AgMg2GaSe4 (space group #31) was studied in r²SCAN+rVV10, where its E_form equals -0.98 eV atom⁻¹.

Within r2SCAN, a (211)-oriented surface of Rh2O3(II)-type gallium oxide is found to have a specific surface energy of 1.34 J/m2.

Within HSE06, lead sulfide (space group #62) is found to have a calculated smallest valence-to-conduction band separation at the same k-point of 1.75 eV. As measured, PbS (rocksalt, Fm-3m) has a smallest direct gap of 0.41 eV (300 K, direct).

Within r2SCAN, elpasolite Rb2NaAlF6 is found to have a crystallographic density Dx of 3.93 g/cm^3, an energy relative to competing phases of -46 meV atom⁻¹ and a crystal binding energy relative to isolated atoms of 4.60 eV atom⁻¹.